Crystal, Case, Theory, Remark, Result
Al at the Σ = 9 (221)[1-10] symmetric tilt grain boundary in fcc Rh, 1.15 solute atoms per nm², r2SCAN meta-GGA, this method missed its lab check, segregation energy from its most stable site in bulk Rh (negative if bound) (most stable site) -0.09 eV
H diffusion along the coincidence interface of Rh(111) with Al-terminated α-Al2O3(0001), "matched at 3:1 surface cells, rotated by 30°, Al2O3 strained by -2.2% and -2.2%", DFT (PBEsol), the same calculation in r2SCAN missed its lab check; an idealized interface; the cell's two interfaces act on each other across the thin layer, segregation energy from its most stable site in bulk Rh (negative if bound) 0.02 eV
O diffusion along the coincidence interface of Rh(111) with Ta-terminated WC-type TaN(0001), "matched at 16:13 surface cells, rotated by 13.9°, TaN strained by 1.5% and 1.5%", RPBE, the same calculation in r2SCAN missed its lab check; an idealized interface, segregation energy from its most stable site in bulk Rh (negative if bound) -3.55 eV
hydrogen diffusion along the coincidence-site-lattice interface between rhodium (111) and titanium-terminated TiN(111), "matched at 16:13 surface cells, rotated by 13.9°, TiN strained by -0.4% and -0.4%", RPBE, the same calculation in r2SCAN missed its lab check; an idealized interface, segregation energy from its most stable site in bulk Rh (negative if bound) -0.29 eV